First-principles data

Ta2C(10-11) surface (#166) by r2SCAN+D4 => E_vac − EF 4.2 eV
BeTaB(3 1 0) surface (#12) by DFT (r2SCAN) => E_vac − EF 4.8 eV
WNb3(1 1 8) surface (#67) by DFT (r2SCAN) => E_vac − EF 4.6 eV
ZrRaSe3(10-10) surface (#194) by r2SCAN+rVV10 => E_vac − EF 4.3 eV
Cu5Rb3Se5(1 0 0) surface (#44) by r2SCAN+rVV10 => E_vac − EF 4.1 eV
Ti2ScN3(0 1 0) surface (#71) by DFT (r2SCAN) => E_vac − EF 2.5 eV
PbLuDy2B(1 0 1) surface (#123) by DFT (r2SCAN) => E_vac − EF 2.4 eV
Cu2LiS2(1 1 0) surface (#122) by DFT (r2SCAN) => E_vac − EF 5.0 eV